Zr_Y in weberite-type TaY3O7 (C2221) (growth environment most conducive to this defect, lattice site 8c (0.23, 0.27, 0.26)) was studied in r2SCAN with HSE06 band edges (remark: further charges may be stable), where its defect formation energy E^f for a mid-gap Fermi level equals -0.89 eV.

A random alloy of Lu2RuTiO7 (Fd-3m) was studied in DFT-HSE06, where its calculated band gap Eg equals 2.03 eV.

C17H15IN2O (C2) was studied in r2SCAN+rVV10, where its formation energy equals -0.07 eV atom⁻¹.

Within DFT-HSE06, a random alloy of WS1.487O0.513 (R3m) is found to have a calculated band gap Eg of 1.72 eV.